DFT results

- GeSiO4 [C2], +1.6% biaxial strain in the (001) plane, other dimensions held: DFT-LDA (remark: doubtful) orientationally averaged effective hole mass (harmonic average) 3.247 m_e
- SnZnO2 [P4mm]: LDA (VWN) (remark: doubtful) orientationally averaged effective hole mass (harmonic average) 1.046 m_e